{"formula": "PtNi3", "sg": "Cmmm", "case": "neutral H interstitial, 32-atom cell", "xc": "r2SCAN meta-GGA", "maximum host-atom displacement Δr_max [Å]": 0.042}
{"formula": "CrCo2Ge (110) surface", "sg": "Fm-3m", "case": "thickness t = 4.0 Å", "xc": "BEEF-vdW", "electronic DOS in a window of about ±0.2 eV centered on the Fermi energy [states/eV per atom]": 1.182, "degree of spin polarisation around E_F [%]": 44.09, "maximum local spin moment [Bohr magnetons]": 2.443}
{"formula": "Pt4Ni5", "case": "thin film exposing the (100) face, parent-cubic {110} orientation, thickness of about 8 Å, with replacement of the outermost nickel by cobalt", "xc": "DFT (PBEsol)", "magnetic moment per atom [Bohr magnetons per atom]": 0.85}
{"formula": "B2 TiCo", "measured": "band gap = 0 eV (a metal, no gap)", "xc": "DFT (PBEsol)", "theoretical energy band gap [eV]": 0.00}
{"formula": "Ca2YPt9", "sg": "C2/m", "case": "scandium at the calcium position, sublattice concentration 1/6", "xc": "r2SCAN meta-GGA", "electronic DOS in a window of about ±0.4 eV centered on the Fermi energy [states/eV per atom]": 0.609}
{"formula": "Ca4Ag2Ga (10-11) surface", "sg": "R-3m", "case": "thickness t = 4.4 Å", "xc": "MACE-MPA-0 (machine-learned potential)", "surface energy γ [J m-2]": 0.50}
{"formula": "BeZnS2", "sg": "Cm", "case": "(010) surface, 5.4 Å film", "xc": "r2SCAN meta-GGA", "electron affinity (EA) [eV]": 3.65}
{"formula": "HfZrO", "sg": "P3m1", "xc": "WC", "electronic DOS in a window of about ±0.2 eV centered on the Fermi energy [states/eV per atom]": 0.272, "mean carrier speed at the Fermi energy [10⁵ m/s]": 5.709}
{"formula": "La2Bi2O4IBr3", "sg": "I4mm", "xc": "HSE06+D3", "theoretical energy band gap [eV]": 3.05}
{"formula": "MgCd2Sc3Ta3", "sg": "Fmm2", "xc": "DFT (PBEsol)", "average nearest-neighbor distance around Cd (CN = 12) [Å]": 3.085}
{"formula": "Cd4ZnSe2Te3", "sg": "Imm2", "case": "neutral cadmium vacancy (site 4 of 4), pure-element reservoirs, 30-atom supercell", "xc": "PET-OMat-S (machine-learned potential)", "defect formation energy [eV]": 2.56}
{"formula": "Ir2IBr5", "sg": "P1", "xc": "r²SCAN+rVV10", "directionally averaged hole effective mass (harmonic mean) [m_0]": 1.802, "energy of mixing ΔE_mix (reference states: IrI3 and IrBr3, both in space group C2/m) [meV/atom]": 5.953}
{"formula": "RbBeI3", "sg": "C2/m", "xc": "r2SCAN meta-GGA", "lattice parameter a [Å]": 12.71, "length of lattice vector b [Å]": 10.26, "c-axis lattice parameter [Å]": 6.128}
{"formula": "MnB", "sg": "Cmcm", "case": "beryllium at the manganese position, sublattice concentration 1/12", "xc": "r2SCAN meta-GGA", "substitution energy E_sub [eV]": 1.49}
{"formula": "V2Al3 (001) surface", "sg": "P4_132", "case": "thickness t = 10.0 Å", "xc": "r2SCAN meta-GGA", "electronic DOS in a window of about ±0.2 eV centered on the Fermi energy [states/eV per atom]": 0.680}
{"formula": "Hf2CN (110) surface", "sg": "P4/nmm", "case": "thickness t = 9.1 Å", "xc": "r²SCAN+SOC", "remark": "doubtful: it includes the strain energy of another functional's geometry", "surface energy γ [J m-2]": 1.71}
{"formula": "MgSn4Te5", "sg": "C2/m", "case": "neutral tellurium vacancy (site 1 of 3), pure-element reservoirs, 30-atom supercell", "xc": "HSE06 hybrid DFT", "remark": "doubtful: it includes the strain energy of another functional's geometry", "defect formation energy [eV]": 2.20}
{"formula": "Co2AuSn4", "sg": "R-3m", "case": "nickel at the cobalt position, sublattice concentration 1/8", "xc": "DFT (PBEsol)", "electronic DOS in a window of about ±0.4 eV centered on the Fermi energy [states/eV per atom]": 0.539}
{"formula": "KHBr2 (100) surface", "sg": "I4/mcm", "case": "thickness t = 14.5 Å", "xc": "DFT (PBEsol)", "theoretical energy band gap [eV]": 4.59}
{"formula": "Y3ScAl2N6", "sg": "C2/m", "xc": "DFT-LDA", "remark": "doubtful: it includes the strain energy of another functional's geometry", "energy of mixing ΔE_mix (reference states: Sc2AlN3 and Y2AlN3, both in space group C2/m) [meV/atom]": 44.55}
{"formula": "TiCoSi4 (11-20) surface", "sg": "R-3m", "case": "thickness t = 9.0 Å", "xc": "DFT (PBEsol)", "surface energy γ [J m-2]": 1.91}
{"formula": "Sn2SeSO10", "sg": "C2", "xc": "r2SCAN meta-GGA", "atomic volume [Å^3/atom]": 13.8}
{"formula": "Cu6NbWTe8", "sg": "P-4m2", "case": "neutral copper vacancy (site 2 of 3), pure-element reservoirs, 32-atom supercell", "xc": "DFT (PBEsol)", "defect formation energy [eV]": 0.05}
{"formula": "GeO2 (100) surface", "sg": "Pna2_1", "case": "thickness t = 5.2 Å", "xc": "DFT (PBEsol)", "electron affinity (EA) [eV]": 4.63}